compound, space group, system, measured, functional, remark, specific surface energy [J/m^2]
Ge₃C, "P3m1, No. 156", "(112̄0) slab, 3.6 Å slab", -, PET-OMat-S (machine-learned potential), -, 0.30
AlCu, "R3̄m, No. 166", "(101̄0) slab, 6.4 Å slab", -, DFT (PBE), -, 0.96
Al2CS, R3m, "(11-20) surface, 3.4 Å film", -, DFT-LDA, -, 1.04
RuIr, "P4/mmm, No. 123", "(110) slab, 9.6 Å slab", -, DFT (PBE), -, 3.11
HgMgTe2, R3m, "(11-20) surface, 9.2 Å film", -, r2SCAN meta-GGA, -, 0.26
NaS₂, "I4̄2d, No. 122", "(110) slab, 3.4 Å slab", -, PBE+D3, doubtful: it includes the strain energy of another functional's geometry, 0.37
antifluorite Ir₂P, -, "(111) slab, 6.5 Å slab", -, DFT (PBE), -, 1.83
Cs₂HfS₃, "P2₁/m, No. 11", "(010) slab, 5.8 Å slab", -, DFT (PBEsol), -, 0.32
GeSi₄C, "P3m1, No. 156", "(112̄0) slab, 5.4 Å slab", -, PET-OMAD-S (machine-learned potential), -, 0.88
alpha-cristobalite SiO₂, -, "(100) slab, 5.0 Å slab", "SiO2 (amorphous, fused silica): mean surface energy 0.3 J/m² (approximate, solid-vapour)", Tersoff (force field), -, 2.39
Mg₃P₂, "Pn3̄m, No. 224", "(111) slab, 13.9 Å slab", -, PET-MAD-S 1.6 (machine-learned potential), -, 0.50
LiGeSi, "R3m, No. 160", "(112̄0) slab, 9.7 Å slab", -, r2SCAN+D3(BJ)-ATM, doubtful: it includes the strain energy of another functional's geometry, 1.12